DFT results

Compound & System & Method & Remark & Shortest bond length Cl-Zn (to the surface) [Å] & Longest bond length Cl-Zn (to the surface) [Å] & Height above the adsorbate-free surface's top heavy atom [Å] \\
\hline
bare wurtzite ZnO(10-10) & Cl atom (bonded to 2 Zn of the surface) of the adsorbed product of the step MoO2Cl* → MoO2* + Cl* (earlier: MoO2Cl2 dissociates at its bond to Cl), coverage 0.75 per nm² & r2SCAN+rVV10 & the product may have lower forms & 2.33 & 2.34 & 1.9 \\
pristine am-InGaZnO4 surface & Cl atom (bonded to 2 Zn of the surface) of reacted MoO2Cl2 (split into ClMoO2 (on Ga and O) and Cl (on Zn)), coverage 0.86 × 10¹⁴ cm⁻² & r2SCAN+rVV10 & one small patch, and a learned potential made the glass; other products may be lower & 2.28 & 2.45 & 0.3 \\